Computed values

formula & symmetry & system & functional & remark & specific surface energy [J m⁻²] \\
\hline
orthorhombic ScAgGa intermetallic & Immm, No. 71 & (100) surface, 4.5 Å thick & r2SCAN+D3(BJ)-ATM & - & 1.45 \\
(11-20) hexagonal ditantalum nitride surface & P-31m, No. 162 & 10.5 Å thick & r2SCAN+SOC & doubtful: it includes the strain energy of another functional's geometry & 3.41 \\
rhombohedral Hf3N4 (hafnium(IV) nitride) & R-3m, No. 166 & (11-20) surface, 6.8 Å thick & r2SCAN+D3(BJ) & - & 2.56 \\
orthorhombic TiTa5W6 intermetallic & Immm, No. 71 & (001) surface, 20.3 Å thick & EAM (force field) & - & 2.28 \\
TiSiGe & Fdd2 & (010) surface, 4.3 Å film & PBEsol & - & 1.77 \\
(11-20) rhombohedral potassium bismuth telluride KBiTe2 surface & R-3m, No. 166 & 9.0 Å thick & HSE06 & - & 0.23 \\
(100) orthorhombic Hg3STe2 surface & Imm2, No. 44 & 6.7 Å thick & HSE06 & doubtful: it includes the strain energy of another functional's geometry & 0.15 \\
(10-10) hexagonal scandium rhodium arsenide Sc6RhAs2 surface & P-62m, No. 189 & 6.3 Å thick & SevenNet-0 (machine-learned potential) & - & 0.85 \\
(11-20) rhombohedral lithium lanthanum tantalum oxide LiLa2TaO6 surface & R-3, No. 148 & 11.3 Å thick & HSE06 & doubtful: it includes the strain energy of another functional's geometry & 0.82 \\
tetragonal Mg2Zn2Al intermetallic & P4/mbm, No. 127 & (100) surface, 16.5 Å thick & N12 & - & 1.17 \\
NiTa2O6 & P42/mnm & (001) surface, 18.0 Å film & HSE06 & - & 2.35 \\
Pb2SeO4F2 & C2/c & (001) surface, 8.3 Å film & LDA & - & 0.42 \\
La2PdZn & P21/m & (100) surface, 11.1 Å film & rev-vdW-DF2 & doubtful: it includes the strain energy of another functional's geometry & 0.83 \\
cubic PdCuZnAl intermetallic & F-43m, No. 216 & (110) surface, 8.4 Å thick & HSE06 & doubtful: it includes the strain energy of another functional's geometry & 1.30 \\
(100) orthorhombic zirconium cobalt silicide ZrCoSi3 surface & Cmmm, No. 65 & 5.7 Å thick & SevenNet-0 (machine-learned potential) & - & 1.50 \\
tetragonal Ni3ZnAl2 intermetallic & P4/mmm, No. 123 & (110) surface, 8.1 Å thick & HISS & doubtful: it includes the strain energy of another functional's geometry & 1.77 \\
CaAuAs & P63mc & (11-20) surface, 11.0 Å film & HSE06 & doubtful: it includes the strain energy of another functional's geometry & 0.59 \\
AlB2-type ScB2 & P6/mmm & (10-11) surface, 4.3 Å film & r2SCAN & - & 2.52 \\
(110) tetragonal ordered Hf0.2Zr0.4Ti0.4N surface & I4mm, No. 107 & 6.6 Å thick & N12 & doubtful: it includes the strain energy of another functional's geometry & 1.36 \\
rhombohedral Au3In3Sn intermetallic & R-3, No. 148 & (0001) surface, 11.3 Å thick & PET-OMat-S (machine-learned potential) & - & 0.34 \\
LaCoAl & Pbcm & (100) surface, 5.6 Å film & PET-OMat-S (machine-learned potential) & - & 0.46 \\
tetragonal Sc4TiIn5 intermetallic & P4/mmm, No. 123 & (110) surface, 6.6 Å thick & HSE06 & doubtful: it includes the strain energy of another functional's geometry & 1.11 \\
TaRu2Fe & Fm-3m & (110) surface, 8.6 Å film & PBEsol & - & 2.78 \\
BeZnS2 & Cm & (010) surface, 3.6 Å film & r2SCAN & - & 0.44 \\
orthorhombic SrCd2 intermetallic & Imma, No. 74 & (110) surface, 4.3 Å thick & SOGGA & - & 0.78 \\
tetragonal CrMnAl intermetallic & I4mm, No. 107 & (100) surface, 5.7 Å thick & r2SCAN & doubtful: it includes the strain energy of another functional's geometry & 2.72 \\
(11-20) hexagonal MgSc4C2S surface & P-6m2, No. 187 & 5.0 Å thick & PBEsol & - & 1.68 \\
tetragonal VPdAu intermetallic & I4mm, No. 107 & (110) surface, 5.8 Å thick & MACE-MPA-0 (machine-learned potential) & - & 1.46 \\
(11-20) trigonal lanthanum yttrium copper oxide LaYCu2O4 surface & P-3m1, No. 164 & 7.3 Å thick & vdW-DF3-opt2 & doubtful: it includes the strain energy of another functional's geometry & 0.91 \\
(010) monoclinic Hg2ZnSeTe2 surface & Cm, No. 8 & 6.6 Å thick & PBEsol+D3 & doubtful: it includes the strain energy of another functional's geometry & 0.47 \\
(10-10) hexagonal vanadium chromium boride V2CrB6 surface & P6/mmm, No. 191 & 8.9 Å thick & r2SCAN & doubtful: it includes the strain energy of another functional's geometry & 3.19 \\
Ni6Zn2C & Fm-3m & (111) surface, 16.6 Å film & PBEsol & - & 2.22 \\